Compound & Space group & Theory & Remark & Formation energy [eV per atom] \\
\hline
K$_{2}$MnI$_{6}$ & Fm$\bar{3}$m, cubic & optB86b-vdW & doubtful: it includes the strain energy of another functional's geometry & -1.15 \\
PbHg$_{2}$STe$_{2}$ & P3m1, trigonal & SG4 & - & -0.16 \\
Sr$_{2}$SnP$_{2}$ & Immm, orthorhombic & PET-OMAD-S (machine-learned potential) & - & -0.85 \\
Mg$_{6}$SnSiNF & F$\bar{4}$3m, cubic & HSE06 & - & -0.69 \\
C$_{6}$H$_{2}$Br$_{4}$ & P2$_{1}$/c, monoclinic & r2SCAN+D3(BJ) & doubtful: it includes the strain energy of another functional's geometry & -0.02 \\
LuSc$_{5}$Se$_{4}$S$_{4}$ & P$\bar{1}$, triclinic & MACE-MPA-0 (machine-learned potential) & - & -1.86 \\
Ga$_{4}$Fe$_{4}$N & I4/mmm, tetragonal & MACE-MPA-0 (machine-learned potential) & - & 0.12 \\
K$_{2}$Mg$_{2}$SbBi & I$\bar{4}$m2, tetragonal & rSCAN & doubtful: it includes the strain energy of another functional's geometry & -0.66 \\